Task: estimate the SCAN0 result for Cu2C2N2TeSe in P3m1, no. 156.
Answer: calculated band gap 3.04 eV